{"compound": "molybdenum (110) (clean starting surface, added hydrogen coverage 14.3 nm⁻²)", "system": "recoil ejection of Mo from the surface, Mo kicked along the outward surface normal with 8.582 eV, bonded by 10 Mo-Mo and 3 Mo-H bonds, 1.08 Å beneath the topmost atom, 0.84 nm² supercell, T = 0 K, single trajectory", "method": "r²SCAN molecular dynamics", "instantaneous Ek of Mo in the surface-normal direction at 134.97 fs [eV]": 0.91, "instantaneous Ek of Mo in the surface-normal direction at 176.77 fs [eV]": 0.57}